Compound & System & Theory & Remark & Result \\
\hline
a-InGaZnO (In:Ga:Zn = 1:1:2) & hydroxyl's H at interstitial H (charge -1; with two electrons trapped on metals) & HSE06 on r²SCAN geometries & such values missed their lab check, which had only other elements; a learned potential made the glass; most sites may ionize in a larger cell; some sites aren't minima in HSE06; most sites include a lasting rearrangement of the glass; most sites are probably less stable than at charge +1 & magnitude of the ²H NQCC C_Q, 12-site average for O–H groups bound through O to 1 In and 2 Zn 0.240 MHz; site-averaged ²H quadrupolar coupling magnitude abs(C_Q) over 4 sites with the host O bonded to 3 Zn 0.225 MHz \\
amorphous In-Ga oxide (In:Ga = 1:2) & hydroxyl's H at an O vacancy holding two H (charge +2) & HSE06 on r²SCAN geometries & such values missed their lab check, which had only other elements; a learned potential made the glass; some sites aren't minima in HSE06; some sites include a lasting rearrangement of the glass & mean magnitude of the ²H quadrupolar coupling constant C_Q over 8 sites 0.247 MHz; minimum magnitude of the ²H quadrupolar coupling constant C_Q over 8 sites 0.190 MHz; largest absolute ²H quadrupole coupling constant C_Q among 8 sites 0.285 MHz; site-to-site variation in the absolute ²H quadrupole coupling constant C_Q (1σ, 8 sites) 0.034 MHz \\
amorphous In-Ga-Zn oxide (In:Ga:Zn = 5:1:3) & H on metal at an O vacancy holding two H (charge 0) & LAK on r²SCAN geometries & such values missed their lab check, which had only other elements; a learned potential made the glass; some sites include a lasting rearrangement of the glass & mean magnitude of the ²H quadrupolar coupling constant C_Q over 12 sites 0.058 MHz; minimum magnitude of the ²H quadrupolar coupling constant C_Q over 12 sites 0.035 MHz; largest absolute ²H quadrupole coupling constant C_Q among 12 sites 0.078 MHz; site-to-site variation in the absolute ²H quadrupole coupling constant C_Q (1σ, 12 sites) 0.013 MHz \\
a-InGaZnO (In:Ga:Zn = 5:1:6) & H on metal at an O vacancy holding one H (charge +1) & r²SCAN & such values missed their lab check, which had only other elements; a learned potential made the glass; some sites include a lasting rearrangement of the glass & mean magnitude of the ²H quadrupolar coupling constant C_Q over 21 sites 0.055 MHz; minimum magnitude of the ²H quadrupolar coupling constant C_Q over 21 sites 0.031 MHz; largest absolute ²H quadrupole coupling constant C_Q among 21 sites 0.080 MHz; site-to-site variation in the absolute ²H quadrupole coupling constant C_Q (1σ, 21 sites) 0.013 MHz; mean abs(C_Q) of ²H over 3 sites coordinated by 2 In 0.054 MHz; size of the quadrupole coupling C_Q of ²H, mean over the 3 sites where it's bonded to 2 In and 1 Zn 0.044 MHz \\
amorphous In-Zn mixed oxide with a molar In-to-Zn ratio of 1:1 & hydroxyl's H at interstitial H (charge -1; with two electrons trapped on metals) & LAK on r²SCAN geometries & such values missed their lab check, which had only other elements; a learned potential made the glass; most sites may ionize in a larger cell; some sites aren't minima in HSE06; most sites include a lasting rearrangement of the glass; most sites are probably less stable than at charge +1 & mean magnitude of the ²H quadrupolar coupling constant C_Q over 30 sites 0.230 MHz; minimum magnitude of the ²H quadrupolar coupling constant C_Q over 30 sites 0.127 MHz; largest absolute ²H quadrupole coupling constant C_Q among 30 sites 0.291 MHz; site-to-site variation in the absolute ²H quadrupole coupling constant C_Q (1σ, 30 sites) 0.052 MHz; site-averaged ²H quadrupolar coupling magnitude abs(C_Q) over 4 sites with the host O bonded to 2 In 0.232 MHz; magnitude of the ²H NQCC C_Q, 8-site average for O–H groups bound through O to 2 In and 1 Zn 0.215 MHz \\
amorphous In-Ga mixed oxide with a molar In-to-Ga ratio of 1:1 & H on metal at an O vacancy holding two H (charge +2) & HSE06 on r²SCAN geometries & such values missed their lab check, which had only other elements; a learned potential made the glass; some sites aren't minima in HSE06 & mean magnitude of the ²H quadrupolar coupling constant C_Q over 8 sites 0.074 MHz; minimum magnitude of the ²H quadrupolar coupling constant C_Q over 8 sites 0.062 MHz; largest absolute ²H quadrupole coupling constant C_Q among 8 sites 0.086 MHz; site-to-site variation in the absolute ²H quadrupole coupling constant C_Q (1σ, 8 sites) 0.009 MHz \\
amorphous InGaZnO4 quenched at 3 K/ps & hydroxyl's H at interstitial H (charge -1; with two electrons trapped on metals) & LAK on r²SCAN geometries & such values missed their lab check, which had only other elements; a learned potential made the glass; some sites may ionize in a larger cell; some sites aren't minima in HSE06; most sites include a lasting rearrangement of the glass; most sites are probably less stable than at charge +1 & mean magnitude of the ²H quadrupolar coupling constant C_Q over 33 sites 0.234 MHz; minimum magnitude of the ²H quadrupolar coupling constant C_Q over 33 sites 0.130 MHz; largest absolute ²H quadrupole coupling constant C_Q among 33 sites 0.312 MHz; site-to-site variation in the absolute ²H quadrupole coupling constant C_Q (1σ, 33 sites) 0.051 MHz; magnitude of the ²H NQCC C_Q, 4-site average for O–H groups bound through O to 1 Ga and 1 Zn 0.215 MHz; magnitude of the ²H NQCC C_Q, 4-site average for O–H groups bound through O to 2 In and 1 Zn 0.239 MHz \\
a-InGaZnO (In:Ga:Zn = 1:2:1) & H on metal at interstitial H (charge -1) & HSE06 on r²SCAN geometries & such values missed their lab check, which had only other elements; a learned potential made the glass; most sites include a lasting rearrangement of the glass; most sites probably have a lower form & mean abs(C_Q) of ²H over 3 sites coordinated by 1 In 0.059 MHz; size of the quadrupole coupling C_Q of ²H, mean over the 3 sites where it's bonded to 1 In and 1 Ga 0.080 MHz \\